First-principles data

- silicon (100)-(2×1) with a single fluorine on each dimer atom, etch step F2(g) → F (on a further Ge and a further Si) + F (on a further Si), with the surface's Ge-Si parted (the first reaction of F2 near the Si-Ge back bond of (*Ge)SiF3; once the site has reacted with 2 F2; Ge in place of three of the site's Si neighbours), 1.18 nm² cell: RPBE//r2SCAN+rVV10 (remark: not checked against measurements) initial-state adsorption energy E<sub>ads</sub> (negative values indicate binding) 0.12 eV, product energy with respect to the separated reactants -4.92 eV
- the reaction Al(Me-amd)(C2H5)2* → Al(Me-amd)(C2H5)* + C2H5* on Al/Ir-terminated IrAl(110), Me-amd: N,N'-dimethylacetamidinate: rev-vdW-DF2 (remark: this method puts whole depositions too far uphill) ΔE<sub>rxn</sub> (species adsorbed separately) -0.47 eV
- Cl-covered Si(001)-2×1, reaction SiH4(g) + Cl* → H* + SiH3Cl(g) (exchange with a surface group; the two bonds swap partners) at a surface Ge atom next to Ge, 2.36 nm² cell: HSE06-D3(BJ)//r2SCAN+rVV10 (remark: not checked against measurements; includes a rearrangement after desorption; other bonds change too) desorption energy E<sub>des</sub> (gaseous product) -0.02 eV
- α-cristobalite SiO<sub>2</sub>(101) with 4.9 Q³ silanols/nm², C atom (in C2H7HfO3; bonded to 3 H and O; one of 2 alike) of the adsorbed product of the step O-Hf(OMe)3* + H2O → O-Hf(OH)(OMe)2* + MeOH (earlier: Hf(OMe)4 monomer binds at O-H and loses OMe as MeOH), coverage 0.61 per nm²: r2SCAN ΔSCF on r2SCAN+rVV10 geometries (remark: its lab check passed, but had no case like this; the product may have lower forms) C 1s XPS peak position on a binding-energy scale zeroed at the adsorbate-free surface's vacuum level and calibrated with one measured line 291.91 eV
- B-for-In substitution in a freestanding monolayer of InSe: r2SCAN+rVV10 (remark: such values missed their lab check) (2+/+) double donor level above the valence band -0.54 eV, (2+/+) double donor level below the conduction band 2.61 eV, ε(+2/+1) − E<sub>vac</sub> -6.81 eV, (+/0) donor level above the valence band -0.10 eV, (+/0) donor level below the conduction band 2.17 eV, ε(+1/0) − E<sub>vac</sub> -6.37 eV
- gaseous GeH2I, name: iodogermyl radical: PBE0-D3(BJ)//ωB97X-D3(BJ) (remark: not checked against measurements; probably a little low, as the bonds to iodine come out too short) vertical electron affinity 1.62 eV, VDE (anion) 2.91 eV
- surface reaction AlI(ads) → Al(ads) + I(ads) on Mo(321): r2SCAN+rVV10//rev-vdW-DF2 (remark: this method puts whole depositions too far uphill) ΔE<sub>rxn</sub> (species adsorbed separately) -0.39 eV
- aqueous conversion of [Ce(HO2)2(OH)(H2O)4] (roughly square antiprismatic, doublet, ligand bound by 2 O and 1 OH, protonated at O and coordinated O) to [Ce(HO2)2(OH)(H2O)2] (pentagonal bipyramidal, doublet, ligand bound by 2 O and 2 OH, protonated at coordinated O ×2), balanced by liquid water; ligand, in any protonation state: peroxide: ωB97M-V/SMD//B3LYP-D4 with no outer waters (remark: not checked against measurements) standard Gibbs free energy change at 25 °C -21.6 kJ mol⁻¹
- aqueous [Pd(C2H4NO2)(H2O)2]⁺, square planar, singlet, ligand bound by 1 amine N and 1 carboxyl O; ligand, in any protonation state: glycinate: B3LYP-D4/C-PCM with no outer waters (remark: a structure keeps a stray imaginary mode) bond distance between the palladium centre and the carboxyl O donor atom 1.984 Å, Pd-N(amino) bond length 2.014 Å, shortest bond distance between palladium and an aqua ligand 2.084 Å, maximum Pd–O distance to coordinated water 2.094 Å
- monoclinic hafnium oxide in P2<sub>1</sub>/c, interstitial titanium, in its lowest form at each charge: HSE06 (remark: the supercell may bias an open shell's anisotropy; not checked against measurements) ε(+4/+3) − E<sub>VBM</sub> at ΔV/V = -1.5% (hydrostatic) 2.119 eV, ε(+4/+3) − E<sub>VBM</sub> at ΔV/V = +1.5% (hydrostatic) 2.297 eV, thermodynamic transition level ε(+4/+3) relative to the valence band maximum under -2% biaxial strain in the (001) plane 2.127 eV, thermodynamic transition level ε(+4/+3) relative to the valence band maximum under +2% biaxial strain in the (001) plane 2.346 eV, defect level E(+4/+3) − E<sub>v</sub>, uniaxially stressed along [100] to -1% strain 2.155 eV, defect level E(+4/+3) − E<sub>v</sub>, uniaxially stressed along [100] to +1% strain 2.243 eV
- H-transfer step from adsorbed RuH(PF<sub>2</sub>)<sub>2</sub> to the Ru(0001) surface, RuH(PF<sub>2</sub>)<sub>2</sub>* → Ru(PF<sub>2</sub>)<sub>2</sub>* + H*: r2SCAN+rVV10//rev-vdW-DF2 (remark: the same calculation in rev-vdW-DF2 missed its lab check; no saddle, as the path falls straight to the products; the top lies below the separated reactants or products) activation energy along the proposed path, from the adsorbed reactant -0.04 eV
- La-doped HfO<sub>2</sub>/SiO<sub>2</sub>/Si(001), mean line of the regular Si atoms inside the amorphous SiO2 on the channel's upper face in a stack: HSE06 ΔSCF (remark: one small model of the interface; includes this model's interface dipole) Si 2p binding energy relative to the Si valence band maximum, calibrated to one measured line 102.93 eV
- [Ru(HO<sub>2</sub>)(OH)(H<sub>2</sub>O)<sub>4</sub>]⁺(aq), octahedral, doublet, ligand bound by 1 O, protonated at O; ligand, in any protonation state: peroxide: ωB97M-V/SMD//B3LYP-D4 with no outer waters energy of the highest occupied molecular orbital -8.974 eV, lowest virtual orbital energy ε<sub>L</sub> (possibly a diffuse state) -0.064 eV, continuum solvation energy -394.0 kJ mol⁻¹, dipole moment relative to the centre of mass 10.50 D
- gaseous SiMe(OMe), name: methoxo(methyl)silicon: binary-encounter-Bethe (BEB) theory on Hartree-Fock orbitals with an ωB97M-V threshold (remark: not checked against measurements) Maxwell-averaged electron ionisation rate coefficient ⟨σv⟩ at T<sub>e</sub> = 2 eV 4.9e-16 m³/s, Maxwell-averaged electron ionisation rate coefficient ⟨σv⟩ at T<sub>e</sub> = 3 eV 3e-15 m³/s, Maxwell-averaged electron ionisation rate coefficient ⟨σv⟩ at T<sub>e</sub> = 5 eV 1.6e-14 m³/s, Maxwell-averaged electron ionisation rate coefficient ⟨σv⟩ at T<sub>e</sub> = 10 eV 7.7e-14 m³/s
- interstitial O near the interface of SiO2 on Si3N4, 1.9 Å into the amorphous SiO2 from interface 1, bonded to 2 Si at charge +2, bonded to 2 Si at charge -2: HSE06 (remark: one site in one model; a metastable level; includes a wider rearrangement of the stack; the defect moves or rebonds away from this site; this method missed its lab check) Fermi level above the amorphous Si<sub>3</sub>N<sub>4</sub> VBM at which charge states 0 and -1 have equal formation energy 3.50 eV, E<sub>CBM</sub>(a-Si<sub>3</sub>N<sub>4</sub>) − ε(0/-1) 0.94 eV, Fermi level above the amorphous SiO<sub>2</sub> VBM at which charge states 0 and -1 have equal formation energy 5.91 eV, E<sub>CBM</sub>(a-SiO<sub>2</sub>) − ε(0/-1) 1.56 eV
- IrF* dissociation to Ir* and F* on the Ir(211) surface: harmonic transition-state theory on RPBE//rev-vdW-DF2 log10 of the rate constant of the forward reaction in s⁻¹ at 200 °C 3.1, log10 of the rate constant of the forward reaction in s⁻¹ at 300 °C 4.7, log10 of the rate constant of the forward reaction in s⁻¹ at 400 °C 5.9, log10(k<sub>rev</sub>/s⁻¹) at 300 °C, per site at unit coverages 9.6
- epitaxial Co strained to the in-plane lattice of Ir(110): r2SCAN+rVV10 (remark: this method missed its lab check on wetting; two layers have merged into one denser, buckled layer; the reference is hcp Co, though this method puts fcc lower) incremental formation energy per atom of layer 3 vs. unstrained bulk metal -0.14 eV
- a-In–Ga–Zn–O with cation ratio In:Ga:Zn = 4:2:3, Zn atom (bonded to 5 O; 3.15 Å from the defect) at an O vacancy (charge +2; the missing O was bonded to 1 In, 1 Ga and 1 Zn; nearest metals Zn at 2.0 Å, Ga at 2.5 Å, In at 2.5 Å, Zn at 3.2 Å and Ga at 3.6 Å): LAK on r2SCAN geometries (remark: such values missed their lab check; a learned potential made the glass) ⁶⁷Zn NMR quadrupolar coupling parameter C_Q 8.0 MHz
- the aqueous conversion of [SiO(C2H3NO2)(OH)2]²⁻ (tetrahedral, singlet, ligand bound by 1 O on N) to [Si(C2H3NO2)(OH)4]²⁻ (trigonal bipyramidal, singlet, ligand bound by 1 O on N), balanced by liquid water; ligand, in any protonation state: acetohydroxamate: ωB97M-V/SMD//B3LYP-D4 with 12 explicit outer waters and a learned potential's vibrations (remark: not checked against measurements; unsure by about 10 kJ/mol) standard Gibbs free energy change at 25 °C 26.0 kJ mol⁻¹
- low-density amorphous structure of InGaZnO<sub>4</sub> at 4.75 grams per cubic centimetre, Ga atom (bonded to 5 O at 1.85 to 2.15 Å), defect-free, quenched sample 8: LAK on r2SCAN geometries (remark: such values missed their lab check; a learned potential made the glass) ⁷¹Ga C_Q -24.3 MHz
- SiBr<sub>4</sub> adsorbed on the clean α-Al<sub>2</sub>O<sub>3</sub>(0001) surface, coverage 0.73 per nm², intact: r2SCAN+rVV10 (remark: at best metastable, as a reacted form is lower in r2SCAN+rVV10) shortest adsorbate–surface Br–Al distance 2.91 Å, largest Δd(Br-Si) on adsorption 0.015 Å
- Se-site Br in free-standing 2H-WSe<sub>2</sub> single layer: r2SCAN+rVV10 + spin-orbit coupling (remark: such values missed their lab check) (+/0) donor level above the valence band 0.87 eV, (+/0) donor level below the conduction band 0.54 eV, ε(+1/0) − E<sub>vac</sub> -4.21 eV, (0/-) acceptor level above the valence band 1.49 eV, (0/-) acceptor level below the conduction band -0.08 eV, ε(0/-1) − E<sub>vac</sub> -3.60 eV
- gas-phase dissociative ionization e⁻ + CaMe2 → CaMe⁺ + CH3 + 2 e⁻: ωB97M-V//ωB97X-D3(BJ) (remark: not checked against measurements) thermochemical threshold E<sub>th</sub>(0 K) 7.64 eV
- amorphous Si<sub>3</sub>N<sub>4</sub> surface with 4.3 NH<sub>2</sub> nm⁻² and 4.3 NH nm⁻², reaction N-H* + Hf(MeCp)2Me2 → N-Hf(MeCp)Me2* + MeCpH (Hf(MeCp)2Me2 = dimethylbis(methylcyclopentadienyl)hafnium), 2.33 nm² cell, gas at 10 Pa: transition-state theory on r2SCAN+rVV10 (remark: this method missed its lab check on sticking probabilities; its edge-sharing tetrahedra may be unusually reactive; one patch of a glass that a learned potential made; the slab has a lower form; with estimated vibrations) log10 of the prefactor of the reaction from the adsorbed state in s⁻¹ at 250 °C 10.8, lg(k/s⁻¹) for the reaction starting from the adsorbed state, 250 °C -6.8
- orthorhombic silicon carbodiimide nitride (Si<sub>2</sub>CN<sub>4</sub>) in Aea2, chlorine at the nitrogen position, on the 8b site with 1 C neighbours at a mean 1.21 Å, with the pure elements as reservoirs: r2SCAN with HSE06 band edges (remark: not converged with the cell's size; not checked against measurements) defect formation enthalpy with the Fermi energy at midgap 1.17 eV, most stable charge state with the Fermi level at midgap 0.00 e
- aqueous equilibrium [AuCl2]⁻ + Cl⁻ ⇌ [AuCl3]²⁻: PBE0-D3(BJ)/SMD//B3LYP-D4 with no outer waters (remark: the same calculation in ωB97M-V/SMD missed its lab check; the method's mean absolute error on like measurements is 8.8 log units) lg K for complex formation at 25 °C -10.8
- gas-phase dissociative ionization e⁻ + InCl2(OPh) → InCl(OPh) + Cl⁺ + 2 e⁻: PBE0-D3(BJ)//ωB97X-D3(BJ) (remark: not checked against measurements) thermochemical threshold E<sub>th</sub>(0 K) 16.53 eV
- Mo⁺ + O⁻ ion-pair channel in gas-phase electron–MoO collisions: r2SCAN-D4//ωB97X-D3(BJ) (remark: not checked against measurements) thermochemical threshold E<sub>th</sub>(0 K) 11.32 eV
- dissociative electron attachment to gas-phase TiCl<sub>4</sub>(PH<sub>3</sub>) yielding Cl⁻ and TiCl<sub>3</sub>(PH<sub>3</sub>): ωB97M-V//ωB97X-D3(BJ) (remark: not checked against measurements) thermochemical threshold E<sub>th</sub>(0 K) -0.54 eV
- gaseous [ZnMe(NEtMe)]2: PBE0-D3(BJ) dipole moment 0.06 D, energy of the highest occupied molecular orbital -6.04 eV, calculated ε<sub>LUMO</sub> − ε<sub>HOMO</sub> 5.71 eV, zero point energy 765.3 kJ mol⁻¹, S°(298 K) 612 J/(mol K), harmonic vibrational frequency of the most intense IR band 2975 cm⁻¹
- the gas-phase reaction SnF4(NH2Me) → SnF4 + MeNH2: a collision-limit estimate on ωB97M(2)//PBE0-D3(BJ) (remark: not checked against measurements) log10 of an upper bound on the high-pressure rate constant in s⁻¹ at 200 °C 3.4, log10 of an upper bound on the high-pressure rate constant in s⁻¹ at 300 °C 5.9, log10 of an upper bound on the high-pressure rate constant in s⁻¹ at 400 °C 7.6
- Si–O bond-breaking reaction of HF with the aluminum silicate cluster Si(OH)<sub>3</sub>-OAl(OH)<sub>2</sub>(H<sub>2</sub>O) in water, 3 further explicit waters, etchant at 1 mol/L, associative path: r2SCAN-D4/SMD//B3LYP-D4 (remark: this method missed its lab check; includes the metal's uptake of water; the metal may hold too few waters; forms with a further bridge, which can be much lower, were left out) Gibbs free energy change at 25 °C from the separated reactants to transition state 4 (in which 2 H transfers occur) 10.9 kJ mol⁻¹, relative Gibbs energy of intermediate 4 (adduct, 25 °C, separated reactants taken as zero) 0.4 kJ mol⁻¹, G<sub>rel</sub> of the 5th TS (Si-O bond scission, T = 25 °C, referenced to separated reactants) 6.3 kJ mol⁻¹, ΔG of the product complex vs. separated reactants (25 °C) -19.6 kJ mol⁻¹